DFT results

[r2SCAN] intermetallic Li3Sc5Rh2Cd2 (space group F-43m, cubic), spin-restricted: density ρ = 4.43 g/cc, cohesive energy = 3.55 eV/atom, DOS at E_F = 0.673 per eV per atom
[r2SCAN] vanadium molybdenum boride (V2MoB4) (space group Immm, orthorhombic): density ρ = 6.47 g/cc, formation energy with respect to competing phases = 51 meV per atom, cohesive energy = 6.38 eV/atom, DOS at E_F = 0.37 per eV per atom
[r2SCAN] MgMn2Ge (space group Cmcm): density ρ = 5.45 g/cc, formation energy with respect to competing phases = 125 meV per atom, cohesive energy = 3.11 eV/atom, DOS at E_F = 0.41 per eV per atom
[PBE] intermetallic Cs5AuSn4 (space group I-4, tetragonal): density ρ = 4.34 g/cc, formation energy with respect to competing phases = 26 meV per atom, cohesive energy = 2.23 eV/atom
[PBE] sodium manganese fluoride (NaMn2F6) (space group P-1, triclinic): density ρ = 3.10 g/cc, formation energy with respect to competing phases = 49 meV per atom, cohesive energy = 4.23 eV/atom
[r2SCAN] Sr2As2O3Se2 (space group C2/c, monoclinic): density ρ = 4.56 g/cc, formation energy with respect to competing phases = 43 meV per atom, cohesive energy = 4.36 eV/atom
[r2SCAN] yttrium scandium nickel antimonide (Y3Sc2Ni5Sb5) (space group Imm2, orthorhombic): density ρ = 6.91 g/cc, formation energy with respect to competing phases = 11 meV per atom, cohesive energy = 4.74 eV/atom
[r2SCAN+U] lanthanum nickel iron oxide (La2NiFeO6) (space group R-3, rhombohedral): density ρ = 6.88 g/cc, formation energy with respect to competing phases = 8 meV per atom, DOS at E_F = 0.12 per eV per atom
[r2SCAN+rVV10] Cu4NbS4Cl (space group Ima2, orthorhombic): density ρ = 4.54 g/cc, formation energy with respect to competing phases = 34 meV per atom, cohesive energy = 4.35 eV/atom
[r2SCAN+D4] As2O3 (space group P21, monoclinic): density ρ = 3.80 g/cc, formation energy with respect to competing phases = 27 meV per atom [lab value: As2O3 (amorphous): density = 3738 kg/m³ (298 K)]
[r2SCAN+U] cubic spinel CoFe2O4: density ρ = 5.16 g/cc, formation energy with respect to competing phases = 11 meV per atom [lab value: density = 5.29 g/cm³ (spinel, X-ray density)]
[r2SCAN+rVV10] TaO2Cl2 (space group C2/c, monoclinic): density ρ = 5.13 g/cc, formation energy with respect to competing phases = 20 meV per atom, cohesive energy = 5.51 eV/atom
[r2SCAN+D4] PH3 (space group P213, cubic): density ρ = 1.02 g/cc, formation energy with respect to competing phases = -20 meV per atom [lab value: PH3 (phase not stated): density = 0.896 g/cm³ (103 K)]
[r2SCAN+U] cobalt fluoride (Co2F3) (space group R-3c, rhombohedral): density ρ = 5.11 g/cc, formation energy with respect to competing phases = 283 meV per atom
[PBE] HoTa4C5 (space group R-3m): density ρ = 13.24 g/cc, formation energy with respect to competing phases = -20 meV per atom, DOS at E_F = 0.28 per eV per atom
[r2SCAN+rVV10] monoclinic BaBiO3 (space group C2/m, monoclinic): density ρ = 7.99 g/cc, cohesive energy = 4.74 eV/atom [lab value: BaBiO3 (orthorhombic): density = 7.88 g/cm³]
[r2SCAN+rVV10] lithium copper bromide (LiCuBr4) (space group P-1, triclinic): density ρ = 4.43 g/cc, formation energy with respect to competing phases = 103 meV per atom, cohesive energy = 2.63 eV/atom
[r2SCAN+rVV10] YbOCl (space group R-3m, rhombohedral): density ρ = 6.81 g/cc, formation energy with respect to competing phases = -114 meV per atom, cohesive energy = 5.28 eV/atom
[rev-vdW-DF2] AlSCl (space group P3m1): density ρ = 2.24 g/cc, formation energy with respect to competing phases = 24 meV per atom [lab value: AlSCl (orthorhombic): density = 1.87 g/cm³]
[r2SCAN+U] CrSbO4 (space group I41md): density ρ = 6.08 g/cc, formation energy with respect to competing phases = -120 meV per atom
[r2SCAN] barium copper oxide (Ba3Cu5O10) (space group P-1, triclinic): density ρ = 5.32 g/cc, formation energy with respect to competing phases = -16 meV per atom, cohesive energy = 4.54 eV/atom, DOS at E_F = 0.13 per eV per atom
[r2SCAN] manganese iridium silicide (MnIrSi) (space group P-62m, hexagonal): density ρ = 10.85 g/cc, formation energy with respect to competing phases = 28 meV per atom, cohesive energy = 5.69 eV/atom, DOS at E_F = 0.25 per eV per atom
[r2SCAN+rVV10] Fe2Ga2S5 (space group R-3m): density ρ = 4.00 g/cc, cohesive energy = 4.12 eV/atom
[r2SCAN] Ga4SiS4 (space group I-4, tetragonal): density ρ = 3.65 g/cc, formation energy with respect to competing phases = 43 meV per atom, cohesive energy = 3.74 eV/atom
[PBE] lithium manganese germanide (LiMn2Ge) (space group Cmcm, orthorhombic): density ρ = 5.95 g/cc, formation energy with respect to competing phases = 123 meV per atom, cohesive energy = 3.35 eV/atom, DOS at E_F = 0.56 per eV per atom
[rev-vdW-DF2] TiBr3 (space group Pm-3m): density ρ = 3.60 g/cc, DOS at E_F = 0.59 per eV per atom [lab value: TiBr3 (rhombohedral, R-3): density = 4.24 g/cm³ (X-ray diffraction)]
[r2SCAN+rVV10] 2H-LiNbSe2: density ρ = 5.93 g/cc, formation energy with respect to competing phases = 38 meV per atom, cohesive energy = 4.66 eV/atom
[PBE] dysprosium nickel boride (DyNi4B4) (space group R-3m, rhombohedral): density ρ = 8.14 g/cc, formation energy with respect to competing phases = 27 meV per atom, DOS at E_F = 0.32 per eV per atom
[r2SCAN] Ba3Hf2SnO9 (space group Immm): density ρ = 7.93 g/cc, formation energy with respect to competing phases = 0 meV per atom, cohesive energy = 6.45 eV/atom
[r2SCAN] ThSCl (space group Pmmn): density ρ = 5.60 g/cc, formation energy with respect to competing phases = 139 meV per atom, cohesive energy = 5.58 eV/atom, DOS at E_F = 0.56 per eV per atom
[r2SCAN] intermetallic Gd2NiPt (space group Amm2, orthorhombic): density ρ = 10.90 g/cc, formation energy with respect to competing phases = -1 meV per atom, cohesive energy = 5.39 eV/atom, DOS at E_F = 0.63 per eV per atom
[rev-vdW-DF2] vacancy-ordered double perovskite Cs2ZrI6: density ρ = 4.78 g/cc, formation energy with respect to competing phases = -74 meV per atom